{"formula": "YTiSbO6", "sg": "P312", "xc": "r²SCAN", "conduction-band density-of-states effective mass [mₑ]": 1.3, "conduction-band effective DOS at 300 K [cm⁻³]": 3.9e+19, "energy separation between the two lowest conduction bands [eV]": 0.58, "effective hole mass [mₑ]": 4.7, "hole DOS mass m_dh [mₑ]": 15, "effective density of states for holes at T = 300 K [cm⁻³]": 1.4e+21}
{"formula": "HgZnGeS4", "sg": "I-4, tetragonal", "xc": "r²SCAN", "conduction-band density-of-states effective mass [mₑ]": 0.24, "conduction-band effective DOS at 300 K [cm⁻³]": 2.9e+18, "energy separation between the two lowest conduction bands [eV]": 1.40, "effective hole mass [mₑ]": 0.99, "hole DOS mass m_dh [mₑ]": 2.8, "effective density of states for holes at T = 300 K [cm⁻³]": 1.2e+20}
{"formula": "monoclinic titanium(IV) bromide", "xc": "r2SCAN+rVV10", "conduction-band density-of-states effective mass [mₑ]": 13, "conduction-band effective DOS at 300 K [cm⁻³]": 1.2e+21, "energy separation between the two lowest conduction bands [eV]": 0.00, "effective hole mass [mₑ]": 5.1, "hole DOS mass m_dh [mₑ]": 7.0, "effective density of states for holes at T = 300 K [cm⁻³]": 4.6e+20}
{"formula": "Li3SrVN3", "sg": "R-3, rhombohedral", "xc": "r²SCAN", "conduction-band density-of-states effective mass [mₑ]": 8.4, "conduction-band effective DOS at 300 K [cm⁻³]": 6.2e+20, "energy separation between the two lowest conduction bands [eV]": 0.00, "effective hole mass [mₑ]": 25, "hole DOS mass m_dh [mₑ]": 26, "effective density of states for holes at T = 300 K [cm⁻³]": 3.4e+21}
{"formula": "beta-bismuth iron oxide", "sg": "Pnma, orthorhombic", "xc": "r2SCAN+U", "conduction-band density-of-states effective mass [mₑ]": 2.1, "conduction-band effective DOS at 300 K [cm⁻³]": 7.6e+19, "separation between the lowest conduction band and the next one of the same spin [eV]": 0.00, "effective hole mass [mₑ]": 1.8, "hole DOS mass m_dh [mₑ]": 4.2, "effective density of states for holes at T = 300 K [cm⁻³]": 2.2e+20}
{"formula": "Ba2LaInSe5", "sg": "Cmc21, orthorhombic", "xc": "r2SCAN+rVV10", "conduction-band density-of-states effective mass [mₑ]": 0.28, "conduction-band effective DOS at 300 K [cm⁻³]": 3.7e+18, "energy separation between the two lowest conduction bands [eV]": 0.67, "effective hole mass [mₑ]": 1.1, "hole DOS mass m_dh [mₑ]": 1.5, "effective density of states for holes at T = 300 K [cm⁻³]": 4.8e+19}
{"formula": "Tl2Bi2NpS6", "sg": "C2/m", "xc": "r2SCAN+rVV10", "conduction-band density-of-states effective mass [mₑ]": 4.5, "conduction-band effective DOS at 300 K [cm⁻³]": 2.4e+20, "separation between the lowest conduction band and the next one of the same spin [eV]": 0.00, "separation between the spin-up and spin-down conduction band minima [eV]": 0.45, "effective hole mass [mₑ]": 1.6, "hole DOS mass m_dh [mₑ]": 1.9}
{"formula": "C10H10CuN4O6", "sg": "P21/c", "xc": "r2SCAN+rVV10", "conduction-band density-of-states effective mass [mₑ]": 15, "conduction-band effective DOS at 300 K [cm⁻³]": 1.4e+21, "separation between the lowest conduction band and the next one of the same spin [eV]": 0.00, "separation between the spin-up and spin-down conduction band minima [eV]": 0.21, "effective hole mass [mₑ]": 29, "hole DOS mass m_dh [mₑ]": 12}
{"formula": "ordered In0.5Ga0.5F2", "sg": "Cmcm, orthorhombic", "xc": "r²SCAN", "conduction-band density-of-states effective mass [mₑ]": 0.57, "conduction-band effective DOS at 300 K [cm⁻³]": 1.1e+19, "energy separation between the two lowest conduction bands [eV]": 0.73, "effective hole mass [mₑ]": 2.0, "hole DOS mass m_dh [mₑ]": 5.0, "effective density of states for holes at T = 300 K [cm⁻³]": 2.8e+20}
{"formula": "CaFeTaO5", "sg": "C2/c", "xc": "r2SCAN+U", "conduction-band density-of-states effective mass [mₑ]": 5.4, "conduction-band effective DOS at 300 K [cm⁻³]": 3.2e+20, "separation between the lowest conduction band and the next one of the same spin [eV]": 0.00, "effective hole mass [mₑ]": 4.1, "hole DOS mass m_dh [mₑ]": 7.6, "effective density of states for holes at T = 300 K [cm⁻³]": 5.2e+20}
{"formula": "barium monotelluride", "sg": "Pm-3m, cubic", "xc": "r2SCAN+rVV10", "conduction-band density-of-states effective mass [mₑ]": 0.74, "conduction-band effective DOS at 300 K [cm⁻³]": 1.6e+19, "energy separation between the two lowest conduction bands [eV]": 0.00, "effective hole mass [mₑ]": 0.33, "hole DOS mass m_dh [mₑ]": 0.90, "effective density of states for holes at T = 300 K [cm⁻³]": 2.1e+19}
{"formula": "Na2SrPuSe4", "sg": "P2/m, monoclinic", "xc": "r2SCAN+rVV10", "conduction-band density-of-states effective mass [mₑ]": 3.7, "conduction-band effective DOS at 300 K [cm⁻³]": 1.8e+20, "separation between the lowest conduction band and the next one of the same spin [eV]": 0.05, "effective hole mass [mₑ]": 2.4, "hole DOS mass m_dh [mₑ]": 5.0, "effective density of states for holes at T = 300 K [cm⁻³]": 2.8e+20}
{"formula": "Cs2AgGaF6", "sg": "Fm-3m, cubic", "xc": "r²SCAN", "conduction-band density-of-states effective mass [mₑ]": 0.47, "conduction-band effective DOS at 300 K [cm⁻³]": 8.2e+18, "energy separation between the two lowest conduction bands [eV]": 3.67, "effective hole mass [mₑ]": 3.0, "hole DOS mass m_dh [mₑ]": 13, "effective density of states for holes at T = 300 K [cm⁻³]": 1.2e+21}
{"formula": "Ag3Br5", "sg": "P-1", "xc": "r2SCAN+rVV10", "conduction-band density-of-states effective mass [mₑ]": 1.3, "conduction-band effective DOS at 300 K [cm⁻³]": 3.8e+19, "energy separation between the two lowest conduction bands [eV]": 2.58, "effective hole mass [mₑ]": 1.3, "hole DOS mass m_dh [mₑ]": 1.6, "effective density of states for holes at T = 300 K [cm⁻³]": 5.2e+19}
{"formula": "magnesium methanide", "sg": "Fm-3m, cubic", "xc": "r²SCAN", "conduction-band density-of-states effective mass [mₑ]": 0.60, "conduction-band effective DOS at 300 K [cm⁻³]": 1.2e+19, "energy separation between the two lowest conduction bands [eV]": 3.61, "effective hole mass [mₑ]": 0.89, "hole DOS mass m_dh [mₑ]": 6.0, "effective density of states for holes at T = 300 K [cm⁻³]": 3.7e+20}
{"formula": "pyrite ferrous disulfide", "sg": "Pa-3, cubic", "xc": "r²SCAN", "conduction-band density-of-states effective mass [mₑ]": 0.44, "conduction-band effective DOS at 300 K [cm⁻³]": 7.4e+18, "energy separation between the two lowest conduction bands [eV]": 0.99, "effective hole mass [mₑ]": 8.2, "hole DOS mass m_dh [mₑ]": 24, "effective density of states for holes at T = 300 K [cm⁻³]": 2.9e+21}
{"formula": "Nb3Ni5Sb5", "sg": "C2, monoclinic", "xc": "r²SCAN", "conduction-band density-of-states effective mass [mₑ]": 2.5, "conduction-band effective DOS at 300 K [cm⁻³]": 9.8e+19, "energy separation between the two lowest conduction bands [eV]": 0.06, "effective hole mass [mₑ]": 1.3, "hole DOS mass m_dh [mₑ]": 2.4, "effective density of states for holes at T = 300 K [cm⁻³]": 9.3e+19}
{"formula": "BaAg3F6", "sg": "Cmmm, orthorhombic", "xc": "r²SCAN", "conduction-band density-of-states effective mass [mₑ]": 19, "conduction-band effective DOS at 300 K [cm⁻³]": 2.1e+21, "separation between the lowest conduction band and the next one of the same spin [eV]": 1.56, "effective hole mass [mₑ]": 5.7, "hole DOS mass m_dh [mₑ]": 8.6, "effective density of states for holes at T = 300 K [cm⁻³]": 6.3e+20}
{"formula": "K2Ga2Sb2O7", "sg": "P-3m1, trigonal", "xc": "r²SCAN", "conduction-band density-of-states effective mass [mₑ]": 1.3, "conduction-band effective DOS at 300 K [cm⁻³]": 3.6e+19, "energy separation between the two lowest conduction bands [eV]": 1.11, "effective hole mass [mₑ]": 2.7, "hole DOS mass m_dh [mₑ]": 4.0, "effective density of states for holes at T = 300 K [cm⁻³]": 2e+20}
{"formula": "CaGaAlS4", "sg": "Cmcm, orthorhombic", "xc": "r²SCAN", "conduction-band density-of-states effective mass [mₑ]": 0.50, "conduction-band effective DOS at 300 K [cm⁻³]": 9e+18, "energy separation between the two lowest conduction bands [eV]": 0.86, "effective hole mass [mₑ]": 1.4, "hole DOS mass m_dh [mₑ]": 2.8, "effective density of states for holes at T = 300 K [cm⁻³]": 1.2e+20}
{"formula": "Cs2NaCoH6", "sg": "P-3m1, trigonal", "xc": "r²SCAN", "conduction-band density-of-states effective mass [mₑ]": 2.3, "conduction-band effective DOS at 300 K [cm⁻³]": 8.7e+19, "energy separation between the two lowest conduction bands [eV]": 0.61, "effective hole mass [mₑ]": 50, "hole DOS mass m_dh [mₑ]": 44, "effective density of states for holes at T = 300 K [cm⁻³]": 7.4e+21}
{"formula": "Rb2MgThTe4", "sg": "P2/m, monoclinic", "xc": "r2SCAN+rVV10", "conduction-band density-of-states effective mass [mₑ]": 1.2, "conduction-band effective DOS at 300 K [cm⁻³]": 3.2e+19, "energy separation between the two lowest conduction bands [eV]": 0.88, "effective hole mass [mₑ]": 0.96, "hole DOS mass m_dh [mₑ]": 1.8, "effective density of states for holes at T = 300 K [cm⁻³]": 6.2e+19}
{"formula": "KSrScCl6", "sg": "P-31c", "xc": "r2SCAN+rVV10", "conduction-band density-of-states effective mass [mₑ]": 31, "conduction-band effective DOS at 300 K [cm⁻³]": 4.4e+21, "energy separation between the two lowest conduction bands [eV]": 0.00, "effective hole mass [mₑ]": 5.7, "hole DOS mass m_dh [mₑ]": 11, "effective density of states for holes at T = 300 K [cm⁻³]": 9.5e+20}
{"formula": "iron(II) hydroxychloride", "sg": "P21/c, monoclinic", "xc": "r2SCAN+U", "conduction-band density-of-states effective mass [mₑ]": 0.39, "conduction-band effective DOS at 300 K [cm⁻³]": 6.2e+18, "separation between the lowest conduction band and the next one of the same spin [eV]": 0.42, "separation between the spin-up and spin-down conduction band minima [eV]": 0.01, "hole DOS mass m_dh [mₑ]": 27, "effective density of states for holes at T = 300 K [cm⁻³]": 3.5e+21}